Computed values

According to r²SCAN, cubic Rb₂Se(1 1 0) surface (slab thickness = 5.7 Å) has a conduction band minimum below the vacuum level of 1.20 eV. According to r²SCAN, Li₂ClF(1 1 0) surface (space group P4/mmm) (slab thickness = 21.2 Å) has a conduction band minimum below the vacuum level of 0.76 eV. According to HSE06, cubic Ag₂O(1 1 1) surface (slab thickness = 8.3 Å) has a conduction band minimum below the vacuum level of 4.35 eV. At the PBE level, a 2D form of manganese bromide MnBr₂ shows a conduction band minimum below the vacuum level of 4.43 eV. At the PBEsol level, a 2D form of SnSSe shows a conduction band minimum below the vacuum level of 5.42 eV. At the HSE06@PBE level, alpha-Ga₂O₃(0001) surface (space group R3̄c) (slab thickness = 13.4 Å) shows a conduction band minimum below the vacuum level of 3.70 eV. As measured, Ga2O3 (β) has an electron affinity of 4 eV (bulk). At the PBEsol level, CuPt-ordered Ga₂PAs(112̄0) surface (slab thickness = 3.9 Å) shows a conduction band minimum below the vacuum level of 3.76 eV. At the PBEsol level, a (112̄0) slab of indium aluminum antimonide InAlSb₂ (space group R3m) (slab thickness = 9.0 Å) shows a conduction band minimum below the vacuum level of 4.04 eV. According to r2SCAN+D3(BJ)-ATM, a sheet of InGaTe2 (space group P63mc) (1 layer) (remark: doubtful) has a conduction band minimum below the vacuum level of 3.77 eV. At the LDA level, the (100) surface of Si5C3Ge2 (space group C2) (11.4 Å film) shows a conduction band minimum below the vacuum level of 4.37 eV. At the LDA level, PbSnSeTe(112̄0) surface (space group R3m) (slab thickness = 8.8 Å) shows a conduction band minimum below the vacuum level of 4.14 eV. At the r2SCAN+rVV10 level, AlInGaPSb₂(1 1 0) surface (space group C222₁) (slab thickness = 17.2 Å) shows a conduction band minimum below the vacuum level of 3.73 eV.